ScLa2Te2S2 (I4/mmm)
functional: r2SCAN+rVV10
ρλ product along the least favorable axis: 32.5 ×10⁻¹⁶ Ω m²

Cs2CaNiCl6 (R-3m)
functional: r2SCAN+U+rVV10
E_above_hull: 24 meV per atom
theoretical density: 3.44 g/cc

Al2IrLi (Fm-3m)
functional: DFT-r2SCAN
single-crystal elastic constant C11: 189 GPa
single-crystal elastic constant C12: 127 GPa
single-crystal elastic constant C44: 115 GPa

BiSb (R-3m)
functional: r2SCAN+rVV10
E_f: 0.01 eV/atom

TiAgZn (P4/nmm)
functional: DFT-r2SCAN
Ti 3d contribution to N(E_F) in states per eV per Ti atom: 0.68
Ag 4d contribution to N(E_F) in states per eV per Ag atom: 0.033
Zn 3d contribution to N(E_F) in states per eV per Zn atom: 0.008

CaCu4Ag8 (I4/mmm)
functional: DFT-r2SCAN
remark: metallic, and in good metals electrons carry most of the heat
Pugh ratio (K/G): 3.25
longitudinal speed of sound: 4.01 km/s
sound velocity v_T (shear mode): 1.87 km/s
average sound speed v_avg: 2.11 km/s
Debye temperature: 246 K
glass limit of κ_lat: 0.66 W/mK

ZrHf2Ge (Cmcm)
functional: DFT-r2SCAN
Zr NQCC (absolute value): 31.8 MHz
highest Zr NQR frequency: 9.52 MHz
principal EFG component V_zz at the Ge site: 2.77 ×10²¹ V/m²
EFG asymmetry parameter η at the Ge site: 0.40
Ge NQCC (absolute value): 13.1 MHz
highest Ge NQR frequency: 2.16 MHz

Sr4Ba2As3F2 (I4/mmm)
functional: r2SCAN+rVV10
Ba 5p PDOS per atom integrated over occupied states: 6.0
E_F-referenced center of mass of the occupied Ba 5p partial DOS: -15.05 eV
As 4s PDOS per atom integrated over occupied states: 1.8
E_F-referenced center of mass of the occupied As 4s partial DOS: -10.83 eV
As 4p PDOS per atom integrated over occupied states: 4.9
E_F-referenced center of mass of the occupied As 4p partial DOS: -2.84 eV

SrYNi2As2 (P-3m1)
functional: DFT-r2SCAN
atomic volume: 19.8 Å^3/atom

InTi3H (Pm-3m)
functional: DFT-r2SCAN
In NQCC (absolute value): 2.59 MHz
highest In NQR frequency: 0.431 MHz
principal EFG component V_zz at the H site: 0.26 ×10²¹ V/m²
EFG asymmetry parameter η at the H site: 0.00
H NQCC (absolute value): 0.018 MHz
highest H NQR frequency: 0.013 MHz

ZnAgScLa (F-43m)
functional: DFT-r2SCAN
volume-specific absorption cross-section σ_abs/V of a small sphere in H₂O (400–700 nm): 21 μm²/μm³
volume-specific absorption cross-section σ_abs/V of a small sphere in H₂O (700–1350 nm): 6.6 μm²/μm³

filled skutterudite Co4LaSb12
functional: DFT-r2SCAN
bare plasma frequency ω_pl: 1.84 eV
root mean square (RMS) electron velocity on the Fermi surface: 2.84 ×10⁵ m/s
product of electrical resistivity ρ and carrier mean free path λ: 45.8 ×10⁻¹⁶ Ω m²
degree of transport spin polarisation: 100 %

K2GeSe4 (P2_1/c)
functional: r2SCAN+rVV10
bulk modulus B_0: 18 GPa

Zr6IrSn (Pm-3)
functional: DFT-r2SCAN
B: 120 GPa

Co2Tb3Ge3 (Cmcm)
functional: DFT-r2SCAN
D(E_F): 0.32 per eV per atom

ZrAgTeO6 (C2/c)
functional: DFT-r2SCAN
NN Te–O separation: 1.90 Å
NN Zr–O separation: 2.04 Å
NN Ag–O separation: 2.15 Å

MnNa5O4 (Pmn2_1)
functional: r2SCAN+U
electron band mass: 9.90 m_e

AmCl4 (P-1)
functional: r2SCAN+rVV10
hole effective mass at 20° from the c axis: 2.9 m_e
effective mass of holes at an angle of 21° to [1−10]: 4.8 m_e
effective mass of holes at an angle of 22° to [110]: 6.6 m_e

Ir2Ru (I4/mmm), Ru-99 Mossbauer data
functional: DFT-r2SCAN
Ru Mössbauer isomer shift with respect to ruthenium metal: -0.10 mm/s
Mössbauer quadrupole coupling of ruthenium: -0.09 mm/s
principal EFG component V_zz at the Ru site: -1.20 ×10²¹ V/m²
EFG asymmetry parameter η at the Ru site: 0.00

LaNi2Al10 (Cmcm)
functional: DFT-r2SCAN
imaginary dielectric function ε_2 (interband only) at 3 eV: 18
imaginary dielectric function ε_2 (interband only) at 5 eV: 6.9

IrScBiO6 (P-31c)
functional: DFT-r2SCAN
Curie-Weiss temperature θ_CW: -437 K

GaZn3Ir2Sr2 (Cm)
functional: DFT-r2SCAN
bare plasma frequency ω_pl: 3.67 eV
root mean square (RMS) electron velocity on the Fermi surface: 4.61 ×10⁵ m/s
product of electrical resistivity ρ and carrier mean free path λ: 19.0 ×10⁻¹⁶ Ω m²
minimum plasma frequency: 2.36 eV
maximum plasma energy ħω_p: 4.31 eV
ρλ along the most favorable axis: 14.9 ×10⁻¹⁶ Ω m²

CoInSb (F-43m)
functional: DFT-r2SCAN
absolute local spin moment on Co including SOC: 0.68 μ_B

TaNb3Ru6 (P21/m)
functional: DFT-r2SCAN
average atomic basin volume of tantalum from Bader analysis: 12.7 Å3
average atomic basin volume of niobium from Bader analysis: 12.9 Å3
average atomic basin volume of ruthenium from Bader analysis: 17.2 Å3

Al2ZnLa3 (P-3m1)
functional: DFT-r2SCAN
La 5d contribution to N(E_F) in states per eV per La atom: 1.00
La 4f contribution to N(E_F) in states per eV per La atom: 0.11
Zn 3d contribution to N(E_F) in states per eV per Zn atom: 0.013
Al 3p contribution to N(E_F) in states per eV per Al atom: 0.49

Sn4AuNi3Y2 (P-4m2)
functional: DFT-r2SCAN
Y 4d PDOS per atom integrated over occupied states: 2.1
E_F-referenced center of mass of the occupied Y 4d partial DOS: -2.36 eV
Ni 3d PDOS per atom integrated over occupied states: 9.0
E_F-referenced center of mass of the occupied Ni 3d partial DOS: -1.87 eV
Au 5d PDOS per atom integrated over occupied states: 9.6
E_F-referenced center of mass of the occupied Au 5d partial DOS: -5.42 eV

HgCuNa2Cl6 (P1)
functional: r2SCAN+U+rVV10
computed energy band gap: 1.47 eV

Pt3MnMg2 (Cmmm)
functional: DFT-r2SCAN
N(E_F) with SOC: 0.22 per eV per atom
cohesion energy calculated with SO coupling: 4.49 eV/atom

LuLaO2 (R-3m)
functional: DFT-r2SCAN
E_f: -3.12 eV/atom

ScCo4In (F-43m)
functional: DFT-r2SCAN
average partial charge on scandium by Bader partitioning: 1.52 e
average partial charge on cobalt by Bader partitioning: -0.40 e
average partial charge on indium by Bader partitioning: 0.10 e

SrRbF3 (P4/mbm)
functional: DFT-r2SCAN
principal EFG component V_zz at the Rb site: 6.23 ×10²¹ V/m²
EFG asymmetry parameter η at the Rb site: 0.77
Rb NQCC (absolute value): 20.1 MHz
highest Rb NQR frequency: 11.0 MHz
principal EFG component V_zz at the Sr site: 0.187 ×10²¹ V/m²
EFG asymmetry parameter η at the Sr site: 0.00

Ga2CoO4 (P4_122)
functional: r2SCAN+U
average partial charge on cobalt by Bader partitioning: 1.39 e
average partial charge on gallium by Bader partitioning: 1.97 e
average partial charge on oxygen by Bader partitioning: -1.33 e